DFT results

Q: What does r²SCAN give for an O atom (neighbours Ga at 1.84 Å (which has 4 O), Ga at 2.00 Å (4 O), In at 2.21 Å (5 O); 2.5 Å from the defect) at an O vacancy (charge +1; the missing O was bonded to 1 In and 2 Ga; nearest metals Ga at 1.5 Å, Ga at 1.7 Å, In at 2.4 Å, In at 3.4 Å and In at 3.7 Å) in amorphous InGaZnO4 cooled from the melt at 270 K/ps (remark: a learned potential made the glass; this form is never the stable one in HSE06)?
A: The s contribution to the local spin moment in the PAW sphere is 0.015 electrons and the p spin population ρ_p inside the atom's PAW sphere is 0.081 electrons.

Task: estimate the r²SCAN result for an O atom (neighbours Ga at 1.86 Å (which has 4 O), Ga at 1.92 Å (4 O), Ga at 1.99 Å (5 O); 2.9 Å from the defect) at an O vacancy (charge +1; the missing O was bonded to 3 Ga; nearest metals Ga at 1.7 Å, Ga at 2.0 Å, Ga at 2.3 Å, Ga at 3.3 Å and Ga at 3.3 Å) in amorphous Ga2O3 (remark: a learned potential made the glass; this form is never the stable one in HSE06).
Answer: s contribution to the local spin moment in the PAW sphere 0.007 electrons and p spin population ρ_p inside the atom's PAW sphere 0.047 electrons